Calculated properties

Formula & Symmetry & System & Method & Remark & Result \\
\hline
Hf2 N1 & P4₂/mnm & - & PBEsol & - & density of states within about 0.2 eV of the Fermi energy 0.422 states/eV per atom \\
Co3 Ni3 Ti1 W1 & Pmm2 & - & LDA & - & density of states within about 0.2 eV of the Fermi energy 0.663 states/eV per atom; largest local magnetic moment (spin contribution) 0.000 μB \\
cubic antiperovskite Ni₃ZnN & - & - & rSCAN & - & density of states within about 0.2 eV of the Fermi energy 0.613 states/eV per atom \\
As1 Cl1 Ta1 & P-6m2 & - & r2SCAN & - & density of states within about 0.2 eV of the Fermi energy 0.428 states/eV per atom \\
rock-salt YSb & Fm-3m & - & PBE & - & density of states within about 0.2 eV of the Fermi energy 0.141 states/eV per atom; G_Hill 36.12 GPa; Hill-averaged Young's modulus 90.42 GPa; stiffness matrix element C11 146.2 GPa; stiffness matrix element C12 17.94 GPa; stiffness matrix element C44 24.10 GPa \\
Hf1 Se4 Sn1 & R-3m & - & PBEsol & - & density of states within about 0.2 eV of the Fermi energy 0.350 states/eV per atom \\
hexagonal close-packed Al & - & - & LAK & - & density of states within about 0.2 eV of the Fermi energy 0.367 states/eV per atom; average vF 15.53 10⁵ m/s \\
As1 Bi1 Ga1 In1 & P3m1 & - & PBEsol+D3(BJ) & doubtful & density of states within about 0.2 eV of the Fermi energy 0.224 states/eV per atom \\
CuAu-type NaBi & - & - & r2SCAN & - & density of states within about 0.2 eV of the Fermi energy 0.333 states/eV per atom; average vF 12.06 10⁵ m/s \\
C3 Si2 Ta1 & P3m1 & uniaxial strain ε = +3% along [0001] & PBEsol & - & density of states within about 0.2 eV of the Fermi energy 0.434 states/eV per atom; E(ε) − E(0) 12.66 meV atom⁻¹; σ_uniaxial (tensile > 0) 11.49 GPa \\
Co2 Fe1 Ni1 & P4/mmm & in the FePt₂Ni lattice & RPBE & - & density of states within about 0.2 eV of the Fermi energy 1.639 states/eV per atom; average vF 2.018 10⁵ m/s; spin polarization near the Fermi level -78.93 %; largest local magnetic moment (spin contribution) 2.868 μB \\
Cu1 O1 Se1 V1 & Pmm2 & - & RPBE & - & density of states within about 0.2 eV of the Fermi energy 0.549 states/eV per atom; average vF 2.848 10⁵ m/s; spin polarization near the Fermi level 67.51 %; largest local magnetic moment (spin contribution) 1.711 μB \\
Ag3 In3 P2 & Pmmm & in the Na₃Ag₃P₂ lattice & PBEsol & - & density of states within about 0.2 eV of the Fermi energy 0.527 states/eV per atom \\
HfTi2VSi4 & Pmm2 & - & PBEsol & - & density of states within about 0.2 eV of the Fermi energy 0.553 states/eV per atom \\
NbP & P-6m2 & - & PBE & - & density of states within about 0.2 eV of the Fermi energy 0.269 states/eV per atom \\
Ba4AlSn3 & Pmm2 & +3.6% biaxial strain in the (001) plane, other dimensions held & RPBE & - & density of states within about 0.2 eV of the Fermi energy 0.430 states/eV per atom; E(ε) − E(0) 20.71 meV atom⁻¹; ⟨σ∥⟩ (tension positive) 2.081 GPa \\